MACE-MPA-0 (machine-learned potential) predicts that tetragonal Au8W in I4/mmm, no. 139 (remark: doubtful: it relaxed to a cell whose proportions differ from the given one's by over 8%) has a ΔHf of 0.23 eV per atom.